DFT results

compound	symmetry	system	method	result
Ag$_2$GaTe$_3$ (silver gallium telluride)	Cc	-	r2SCAN meta-GGA	theoretical density 6.01 g/cc; energy above the lowest-energy combination of other phases 41 meV atom⁻¹; atomization energy per atom 2.78 eV atom⁻¹; density of states at the Fermi energy 0.51 per eV per atom
Y$_3$AsO$_6$	R$\bar{3}$	-	r2SCAN meta-GGA	atomic volume 14.3 Å³ per atom
(0 1 1) intermetallic TaZnAl surface	Amm2	-	r2SCAN meta-GGA	specific surface energy 2.18 J m⁻²
Y$_3$CdO (yttrium cadmium oxide)	Pm$\bar{3}$m	(1 1 1) face	r²SCAN+rVV10	specific surface energy 1.36 J m⁻²